Au₂Zr, slab model of the (100) surface, approx. thickness 7 Å, Pd instead of the outermost Au by DFT-PBEsol -> work function φ 4.0 eV
InBa₂Te₄ (P2₁/m, #11), (001) surface, 9.3 Å thin film by DFT-PBEsol (remark: doubtful) -> work function φ 3.0 eV
ordered Ba₀.₅Sr₁.₅Zn (P4mm, #99), (110) surface, 11.1 Å thin film by DFT (r2SCAN) -> work function φ 2.6 eV
Sc₂Ca₂Sb₂P (I4/mmm, #139), (100) surface, 7.2 Å thin film by hybrid DFT (HSE06) -> work function φ 3.3 eV
Mg3Ga (P-6m2), (11-20) surface, 6.4 Å film by HISS (remark: doubtful) -> work function φ 3.5 eV
RhW (Pmma, #51), (100) surface, 11.0 Å thin film by rev-vdW-DF2 -> work function φ 5.2 eV
Pd₂Pt₅Mg (I4/mmm, #139), (100) surface, 7.8 Å thin film by HSE12 -> work function φ 5.0 eV
Cu₂PdSc₈ (C2/m, #12), (110) surface, 8.9 Å thin film by hybrid DFT (HSE06) -> work function φ 3.1 eV
GaInZn₂Sr (Imm2, #44), (100) surface, 8.7 Å thin film by DFT-PBEsol -> work function φ 3.7 eV
Rh₂Ge, slab model of the (100) surface, ~11 Å thick by DFT-PBEsol -> work function φ 4.6 eV
PdPt₄Fe₅ (P4/mmm, #123), (110) surface, 3.8 Å thin film by DFT-PBEsol -> work function φ 5.0 eV
YScAs (P4/nmm), (101) surface, 10.8 Å film by hybrid DFT (HSE06) -> work function φ 2.8 eV
In₃Ag₂ (C2/m, #12), (110) surface, 9.0 Å thin film by optB88-vdW -> work function φ 3.9 eV
GaIrGe₂ (Cmcm, #63), (110) surface, 3.6 Å thin film by BLYP -> work function φ 3.9 eV
MoNbS₃Se, Br-for-Se substitution in a sheet, 1 in every 6 substituted by DFT-PBEsol (remark: doubtful) -> work function φ 5.6 eV
Al₄NiRh₂ (R3̄m, #166), (0001) surface, 20.0 Å thin film by hybrid DFT (HSE06) -> work function φ 4.4 eV